GGA-PBE gives a substitutional Fe atom in bcc Mo (12.5% Fe) a lattice constant a of 3.130 Å, a mean distance from the doped site to its 8 nearest neighbours of 2.711 Å and a change in volume per atom of -3.057 %.